Simulation summary

Calculations on the cleavage of the Ta–O bond by aqueous HF2⁻ in the TaO(OH)2-OTaO(OH)2 cluster model of Ta2O5 (4 further explicit waters, etchant at 1 mol/L, a path on which the metal first binds the new group) with r2SCAN-D4/SMD//B3LYP-D4 (remark: this method missed its lab check; includes the metal's uptake of water; the metal may hold too few waters; forms with a further bridge, which can be much lower, were left out) yield a Gibbs free energy change at 25 °C on going from the separated reactants to transition state 4 (breaking of the Ta-O bond) of -102.1 kJ mol⁻¹ and a Gibbs free energy change from the separated reactants to the product complex at 25 °C of -130.3 kJ mol⁻¹.
Calculations on the aqueous reaction of NH3 with Si(NH2)3–NH2 (a molecular model of silicon nitride) to cleave the Si–N linkage (3 further explicit waters, etchant at 1 mol/L, associative path) with r2SCAN-D4/SMD//B3LYP-D4 (remark: this method missed its lab check; in ωB97M-V/SMD it lies below a neighboring minimum, so is no barrier from that side) yield a Gibbs free energy change at 25 °C on going from the separated reactants to transition state 4 (breaking of the Si-N bond) of 50.9 kJ mol⁻¹.
Calculations on the cleavage of the Si–N bond by aqueous H2F3⁻ in the Si(CH3)(NH2)2-NHSiH3 cluster model of SiCN (3 further explicit waters, etchant at 1 mol/L, associative path) with LC-ωPBE-D3(BJ)/SMD//B3LYP-D4 (remark: this method missed its lab check; in ωB97M-V/SMD it lies below a neighboring minimum, so is no barrier from that side) yield a relative Gibbs energy of TS4 (hydrogen transfer, 25 °C, separated reactants taken as zero) of -28.1 kJ mol⁻¹.
Calculations on Si–N bond cleavage by F⁻ in the silicon nitride cluster model SiF3-N(SiH3)2 in aqueous solution (6 further explicit waters, etchant at 1 mol/L, associative path) with r2SCAN-D4/SMD//B3LYP-D4 (remark: this method missed its lab check) yield a Gibbs free energy change at 25 °C on going from the separated reactants to transition state 4 (breaking of the Si-N bond) of -35.4 kJ mol⁻¹ and a Gibbs free energy change from the separated reactants to the product complex at 25 °C of -64.1 kJ mol⁻¹.
Calculations on the aqueous oxidation of the Si-Si bond of SiF3-SiH3 (a cluster model of silicon) by HO2⁻ (3 further explicit waters, etchant at 1 mol/L, multistep oxidation) with PBE0-D3(BJ)/SMD//B3LYP-D4 (remark: this method missed its lab check) yield a Gibbs energy of the fourth transition state relative to the separated reactants (Si-O forms, Si-Si breaks, O-O breaks and H transfer, 25 °C) of -23.9 kJ/mol.
Calculations on the aqueous cleavage of the Si-N bond of Si(NH2)2F-NHSiH3 (a cluster model of silicon nitride) by HF2⁻ with NH4⁺ (3 further explicit waters, etchant at 1 mol/L, its parts already together, associative path) with LC-ωPBE-D3(BJ)/SMD//B3LYP-D4 (remark: this method missed its lab check) yield a relative Gibbs energy of TS4 (hydrogen transfer, 25 °C, separated reactants taken as zero) of -50.9 kJ mol⁻¹, a ΔG(INT4) vs. separated reactants (adduct, 25 °C) of -71.2 kJ mol⁻¹, a G(TS5) − G(separated reactants) for H transfer at 25 °C of -32.0 kJ mol⁻¹, a free-energy difference at 25 °C (fifth intermediate, an adduct, minus separated reactants) of -60.7 kJ mol⁻¹ and a TS6 Gibbs energy vs. free reactants (Si-N bond rupture, 25 °C) of -26.7 kJ mol⁻¹.
Calculations on H3PO4-assisted hydrolysis of the Si–N bond in the silicon nitride cluster model Si(NH2)3-N(SiH3)2 in aqueous solution (3 further explicit waters, etchant at 1 mol/L, associative path) with ωB97M-V/SMD//B3LYP-D4 (remark: this method missed its lab check) yield a G(TS4) − G(separated reactants) for Si–O bond formation at 25 °C of -6.1 kJ mol⁻¹, a ΔG(INT4) vs. separated reactants (adduct, 25 °C) of -42.2 kJ mol⁻¹, a free-energy difference at 25 °C (fifth intermediate, an adduct, minus separated reactants) of -81.8 kJ mol⁻¹, a relative Gibbs energy of transition state 6 (separated reactants = 0), H transfer, 25 °C of -42.0 kJ mol⁻¹, an INT6 adduct free energy at 25 °C referenced to infinitely separated reactants of -48.3 kJ mol⁻¹ and a Gibbs free energy of TS7 relative to separated reactants (Si–N cleavage, 25 °C) of -19.4 kJ mol⁻¹.
With r2SCAN-D4/SMD//B3LYP-D4, we obtain for the aqueous reaction of H3PO4 with Si(NH2)2(OH)–NHSiH3 (a molecular model of silicon nitride) to cleave the Si–N linkage (1 further explicit water, etchant at 1 mol/L, associative path) (remark: this method missed its lab check; no saddle was found, so a constrained structure stands in for it) a Gibbs free energy change at 25 °C on going from the separated reactants to transition state 4 (breaking of the Si-N bond) of -45.7 kJ mol⁻¹.
With ωB97M-V/C-PCM//B3LYP-D4, we obtain for SiF3–OSi(OH)3 + H3O⁺(aq) (Si–O acid hydrolysis, SiO2 cluster model) (4 further explicit waters, etchant at 1 mol/L, associative path) (remark: this method missed its lab check; probably too high, as the hydronium must stay beside the bond) a Gibbs free energy change at 25 °C on going from the separated reactants to transition state 4 (breaking of the Si-O bond) of 63.1 kJ mol⁻¹ and a Gibbs free energy change from the separated reactants to the product complex at 25 °C of 42.7 kJ mol⁻¹.
Calculations on the aqueous cleavage of the Si-N bond of Si(NH2)F2-NHSiH3 (a cluster model of silicon nitride) by two HF (3 further explicit waters, etchant at 1 mol/L, its parts already together, associative path) with ωB97M-V/SMD//B3LYP-D4 (remark: this method missed its lab check; no saddle was found, so a constrained structure stands in for it) yield a Gibbs free energy change at 25 °C on going from the separated reactants to transition state 4 (breaking of the Si-N bond) of -68.8 kJ mol⁻¹.
With LC-ωPBE-D3(BJ)/SMD//B3LYP-D4, we obtain for the GeF3-NH2 + H2O reaction (aq, Ge–N cleavage, cluster model of oxidized Ge nitride surface) (3 further explicit waters, in pure water, associative path) (remark: this method missed its lab check) a G(TS4) − G(separated reactants) for Ge–O bond formation at 25 °C of -44.6 kJ mol⁻¹, a ΔG(INT4) vs. separated reactants (adduct, 25 °C) of -79.4 kJ mol⁻¹, a Gibbs energy of the fifth transition state relative to the separated reactants, Ge-N breaks and H transfer, 25 °C of 1.1 kJ mol⁻¹ and a Gibbs free energy change from the separated reactants to the product complex at 25 °C of -87.0 kJ mol⁻¹.
Calculations on H3PO4-assisted hydrolysis of the Si–N bond in the silicon nitride cluster model SiF3-NHSiF3 in aqueous solution (3 further explicit waters, etchant at 1 mol/L, associative path) with PBE0-D3(BJ)/SMD//B3LYP-D4 (remark: this method missed its lab check; in ωB97M-V/SMD it lies below a neighboring minimum, so is no barrier from that side) yield a relative Gibbs energy of TS4 (hydrogen transfer, 25 °C, separated reactants taken as zero) of -11.9 kJ mol⁻¹.
With r2SCAN-D4/SMD//B3LYP-D4, we obtain for SiF3–NHBH2 + H2O (aqueous Si–N cleavage assisted by H3PO4, SiBN cluster model) (3 further explicit waters, etchant at 1 mol/L, associative path) (remark: this method missed its lab check) a Gibbs free energy change at 25 °C on going from the separated reactants to transition state 4 (breaking of the Si-N bond) of 22.6 kJ mol⁻¹ and a Gibbs free energy change from the separated reactants to the product complex at 25 °C of -30.4 kJ mol⁻¹.